First-principles data

According to DFT-HSE06, Au on Si's site next to interstitial Mn in diamond cubic Si (Fd-3m) (in its lowest form at each charge) has a transition level above the valence band top at a hydrostatic volume change of -1.5% (0/-1) of 0.826 eV, a transition level above the valence band top at a hydrostatic volume change of +1.5% (0/-1) of 0.816 eV, a transition level above the valence band top at -2% biaxial strain in the (001) plane in the most favourable orientation (0/-1) of 0.812 eV, a transition level above the valence band top at +2% biaxial strain in the (001) plane in the most favourable orientation (0/-1) of 0.749 eV, a transition level above the valence band top at -1% strain under uniaxial stress along [110] in the most favourable orientation (0/-1) of 0.809 eV and a transition level above the valence band top at +1% strain under uniaxial stress along [110] in the most favourable orientation (0/-1) of 0.802 eV.
At the DFT-HSE06 level, a Be-on-B substitution complexed with a vacant N site in zinc blende BN (most stable geometry for each charge state) (remark: not checked against measurements) shows a transition level above the valence band top at a hydrostatic volume change of -1.5% (+2/+1) of 0.903 eV, a transition level above the valence band top at a hydrostatic volume change of +1.5% (+2/+1) of 1.108 eV, a transition level above the valence band top at -2% biaxial strain in the (001) plane in the most favourable orientation (+2/+1) of 0.704 eV, a transition level above the valence band top at +2% biaxial strain in the (001) plane in the most favourable orientation (+2/+1) of 1.051 eV, a transition level above the valence band top at -1% strain under uniaxial stress along [110] in the most favourable orientation (+2/+1) of 0.912 eV and a transition level above the valence band top at +1% strain under uniaxial stress along [110] in the most favourable orientation (+2/+1) of 1.024 eV.
At the DFT-HSE06 level, Al on Hf's site next to Nb on Hf's site in monoclinic HfO2 (P21/c) (in its lowest form at each charge) (remark: the supercell may bias an open shell's anisotropy; its two charges lie on unlike sites or axes; not checked against measurements) shows a transition level above the valence band top at a hydrostatic volume change of -1.5% (0/-1) of 4.160 eV, a transition level above the valence band top at a hydrostatic volume change of +1.5% (0/-1) of 4.069 eV, a transition level above the valence band top at -2% biaxial strain in the (001) plane (0/-1) of 4.260 eV, a transition level above the valence band top at +2% biaxial strain in the (001) plane (0/-1) of 4.035 eV, a transition level above the valence band top at -1% strain under uniaxial stress along [100] (0/-1) of 4.164 eV and a transition level above the valence band top at +1% strain under uniaxial stress along [100] (0/-1) of 4.047 eV.
At the DFT-HSE06 level, a Nb-on-Ge substitution in rutile GeO2 (P4_2/mnm, no. 136) (most stable geometry for each charge state) (remark: the supercell may bias an open shell's anisotropy; not checked against measurements) shows a transition level above the valence band top at a hydrostatic volume change of -1.5% (+1/0) of 2.914 eV, a transition level above the valence band top at a hydrostatic volume change of +1.5% (+1/0) of 2.881 eV, a transition level above the valence band top at -2% biaxial strain in the (001) plane (+1/0) of 2.860 eV, a transition level above the valence band top at +2% biaxial strain in the (001) plane (+1/0) of 2.986 eV, a transition level above the valence band top at -1% strain under uniaxial stress along [100] (+1/0) of 2.895 eV and a transition level above the valence band top at +1% strain under uniaxial stress along [100] (+1/0) of 2.912 eV.
According to DFT-HSE06, a B-on-Ga substitution complexed with a Ga-on-As antisite in GaAs (most stable geometry for each charge state) (remark: the spin is unsure) has a transition level above the valence band top at a hydrostatic volume change of -1.5% (+1/0) of 0.186 eV, a transition level above the valence band top at a hydrostatic volume change of +1.5% (+1/0) of 0.219 eV, a transition level above the valence band top at +2% biaxial strain in the (001) plane in the most favourable orientation (+1/0) of 0.045 eV, a transition level above the valence band top at -1% strain under uniaxial stress along [110] in the most favourable orientation (+1/0) of 0.125 eV and a transition level above the valence band top at +1% strain under uniaxial stress along [110] in the most favourable orientation (+1/0) of 0.194 eV.
At the DFT-HSE06 level, Na on Mg's site next to Ti on Mg's site in MgO (Fm-3m) (in its lowest form at each charge) (remark: the supercell may bias an open shell's anisotropy; not checked against measurements) shows a transition level above the valence band top at a hydrostatic volume change of -1.5% (0/-1) of 5.424 eV, a transition level above the valence band top at a hydrostatic volume change of +1.5% (0/-1) of 5.327 eV, a transition level above the valence band top at -2% biaxial strain in the (001) plane in the most favourable orientation (0/-1) of 5.402 eV, a transition level above the valence band top at +2% biaxial strain in the (001) plane in the most favourable orientation (0/-1) of 5.282 eV, a transition level above the valence band top at -1% strain under uniaxial stress along [110] in the most favourable orientation (0/-1) of 5.359 eV and a transition level above the valence band top at +1% strain under uniaxial stress along [110] in the most favourable orientation (0/-1) of 5.312 eV.
At the DFT-HSE06 level, a Cl-on-O substitution complexed with a Nb-on-Zr substitution in monoclinic ZrO2 (P2_1/c, no. 14) (most stable geometry for each charge state) (remark: the supercell may bias an open shell's anisotropy; not checked against measurements) shows a transition level above the valence band top at a hydrostatic volume change of -1.5% (+1/0) of 4.004 eV, a transition level above the valence band top at a hydrostatic volume change of +1.5% (+1/0) of 3.957 eV, a transition level above the valence band top at -2% biaxial strain in the (001) plane (+1/0) of 4.118 eV, a transition level above the valence band top at +2% biaxial strain in the (001) plane (+1/0) of 3.902 eV, a transition level above the valence band top at -1% strain under uniaxial stress along [100] (+1/0) of 4.009 eV and a transition level above the valence band top at +1% strain under uniaxial stress along [100] (+1/0) of 3.932 eV.
At the DFT-HSE06 level, a Hf-on-Si substitution complexed with a vacant N site in beta-Si3N4 (P6_3/m, no. 176) (most stable geometry for each charge state) (remark: the supercell may bias an open shell's anisotropy; not checked against measurements) shows a transition level above the valence band top at a hydrostatic volume change of -1.5% (+1/0) of 2.191 eV, a transition level above the valence band top at a hydrostatic volume change of +1.5% (+1/0) of 2.120 eV, a transition level above the valence band top at -2% biaxial strain in the (001) plane (+1/0) of 2.261 eV, a transition level above the valence band top at +2% biaxial strain in the (001) plane (+1/0) of 2.059 eV, a transition level above the valence band top at -1% strain under uniaxial stress along [100] in the most favourable orientation (+1/0) of 2.225 eV and a transition level above the valence band top at +1% strain under uniaxial stress along [100] in the most favourable orientation (+1/0) of 2.201 eV.
According to DFT-HSE06, a Cl-on-O substitution complexed with a Zr-on-Al substitution in α-Al2O3 (R-3c, no. 167) (most stable geometry for each charge state) (remark: the spin is unsure; the supercell may bias an open shell's anisotropy; not checked against measurements) has a transition level above the valence band top at a hydrostatic volume change of -1.5% (+1/0) of 6.692 eV, a transition level above the valence band top at a hydrostatic volume change of +1.5% (+1/0) of 6.592 eV, a transition level above the valence band top at -2% biaxial strain in the (001) plane (+1/0) of 6.639 eV, a transition level above the valence band top at +2% biaxial strain in the (001) plane (+1/0) of 6.402 eV, a transition level above the valence band top at -1% strain under uniaxial stress along [100] in the most favourable orientation (+1/0) of 6.638 eV and a transition level above the valence band top at +1% strain under uniaxial stress along [100] in the most favourable orientation (+1/0) of 6.607 eV.
At the DFT-HSE06 level, a F-on-O substitution complexed with an Y-on-La substitution in A-La2O3 (most stable geometry for each charge state) (remark: not checked against measurements) shows a transition level above the valence band top at a hydrostatic volume change of -1.5% (+1/-1) of 5.063 eV, a transition level above the valence band top at a hydrostatic volume change of +1.5% (+1/-1) of 4.956 eV, a transition level above the valence band top at -2% biaxial strain in the (001) plane (+1/-1) of 5.098 eV, a transition level above the valence band top at +2% biaxial strain in the (001) plane (+1/-1) of 4.825 eV, a transition level above the valence band top at -1% strain under uniaxial stress along [100] in the most favourable orientation (+1/-1) of 4.981 eV and a transition level above the valence band top at +1% strain under uniaxial stress along [100] in the most favourable orientation (+1/-1) of 4.980 eV.
At the DFT-HSE06 level, substitutional Hg in Ge (most stable geometry for each charge state) shows a transition level above the valence band top at a hydrostatic volume change of -1.5% (-1/-2) of 0.324 eV, a transition level above the valence band top at a hydrostatic volume change of +1.5% (-1/-2) of 0.302 eV, a transition level above the valence band top at -2% biaxial strain in the (001) plane in the most favourable orientation (-1/-2) of 0.300 eV, a transition level above the valence band top at +2% biaxial strain in the (001) plane in the most favourable orientation (-1/-2) of 0.202 eV, a transition level above the valence band top at -1% strain under uniaxial stress along [110] in the most favourable orientation (-1/-2) of 0.300 eV and a transition level above the valence band top at +1% strain under uniaxial stress along [110] in the most favourable orientation (-1/-2) of 0.289 eV.
At the DFT-HSE06 level, a Bi-on-Si substitution in orthorhombic Si2N2O (Cmc2_1, no. 36) (most stable geometry for each charge state) (remark: the supercell may bias an open shell's anisotropy; not checked against measurements) shows a transition level above the valence band top at a hydrostatic volume change of -1.5% (+1/0) of 1.962 eV, a transition level above the valence band top at a hydrostatic volume change of +1.5% (+1/0) of 1.851 eV, a transition level above the valence band top at -2% biaxial strain in the (001) plane (+1/0) of 2.136 eV, a transition level above the valence band top at +2% biaxial strain in the (001) plane (+1/0) of 1.759 eV, a transition level above the valence band top at -1% strain under uniaxial stress along [100] (+1/0) of 1.981 eV and a transition level above the valence band top at +1% strain under uniaxial stress along [100] (+1/0) of 1.819 eV.
According to DFT-HSE06, a C-on-N substitution complexed with a S-on-N substitution in AlN (most stable geometry for each charge state) (remark: its two charges lie on unlike sites or axes; not checked against measurements) has a transition level above the valence band top at a hydrostatic volume change of -1.5% (+1/0) of 1.353 eV, a transition level above the valence band top at a hydrostatic volume change of +1.5% (+1/0) of 1.335 eV, a transition level above the valence band top at -2% biaxial strain in the (001) plane (+1/0) of 1.469 eV, a transition level above the valence band top at +2% biaxial strain in the (001) plane (+1/0) of 1.211 eV, a transition level above the valence band top at -1% strain under uniaxial stress along [100] in the most favourable orientation (+1/0) of 1.376 eV and a transition level above the valence band top at +1% strain under uniaxial stress along [100] in the most favourable orientation (+1/0) of 1.326 eV.
According to DFT-HSE06, an Al-on-Sc substitution complexed with a N-on-O substitution in C-type Sc2O3 (most stable geometry for each charge state) (remark: the pair may not be bound; the supercell may bias an open shell's anisotropy; not checked against measurements) has a transition level above the valence band top at a hydrostatic volume change of -1.5% (0/-1) of 2.474 eV, a transition level above the valence band top at a hydrostatic volume change of +1.5% (0/-1) of 2.434 eV, a transition level above the valence band top at -2% biaxial strain in the (001) plane in the most favourable orientation (0/-1) of 2.485 eV, a transition level above the valence band top at +2% biaxial strain in the (001) plane in the most favourable orientation (0/-1) of 2.371 eV, a transition level above the valence band top at -1% strain under uniaxial stress along [110] in the most favourable orientation (0/-1) of 2.441 eV and a transition level above the valence band top at +1% strain under uniaxial stress along [110] in the most favourable orientation (0/-1) of 2.438 eV.
According to DFT-HSE06, Ga on Si's site next to Sc on Si's site in 4H-SiC (P63mc) (in its lowest form at each charge) (remark: the pair may not be bound; its two charges lie on unlike sites or axes; not checked against measurements) has a transition level above the valence band top at a hydrostatic volume change of -1.5% (-1/-2) of 1.268 eV, a transition level above the valence band top at a hydrostatic volume change of +1.5% (-1/-2) of 1.217 eV, a transition level above the valence band top at -2% biaxial strain in the (001) plane (-1/-2) of 1.195 eV, a transition level above the valence band top at +2% biaxial strain in the (001) plane (-1/-2) of 1.123 eV, a transition level above the valence band top at -1% strain under uniaxial stress along [100] in the most favourable orientation (-1/-2) of 1.185 eV and a transition level above the valence band top at +1% strain under uniaxial stress along [100] in the most favourable orientation (-1/-2) of 1.203 eV.
At the DFT-HSE06 level, a Pd-on-Ga substitution in GaP (most stable geometry for each charge state) (remark: the spin is unsure; not checked against measurements) shows a transition level above the valence band top at a hydrostatic volume change of -1.5% (-1/-2) of 1.431 eV, a transition level above the valence band top at a hydrostatic volume change of +1.5% (-1/-2) of 1.416 eV, a transition level above the valence band top at -2% biaxial strain in the (001) plane in the most favourable orientation (-1/-2) of 1.397 eV, a transition level above the valence band top at +2% biaxial strain in the (001) plane in the most favourable orientation (-1/-2) of 1.209 eV, a transition level above the valence band top at -1% strain under uniaxial stress along [110] in the most favourable orientation (-1/-2) of 1.346 eV and a transition level above the valence band top at +1% strain under uniaxial stress along [110] in the most favourable orientation (-1/-2) of 1.411 eV.
At the DFT-HSE06 level, a Na-on-Zn substitution complexed with a S-on-O substitution in ZnO (most stable geometry for each charge state) (remark: the pair may not be bound; its two charges lie on unlike sites or axes; not checked against measurements) shows a transition level above the valence band top at a hydrostatic volume change of -1.5% (+1/-1) of 0.920 eV, a transition level above the valence band top at a hydrostatic volume change of +1.5% (+1/-1) of 0.963 eV, a transition level above the valence band top at -2% biaxial strain in the (001) plane (+1/-1) of 0.991 eV, a transition level above the valence band top at +2% biaxial strain in the (001) plane (+1/-1) of 0.916 eV, a transition level above the valence band top at -1% strain under uniaxial stress along [100] in the most favourable orientation (+1/-1) of 0.961 eV and a transition level above the valence band top at +1% strain under uniaxial stress along [100] in the most favourable orientation (+1/-1) of 0.941 eV.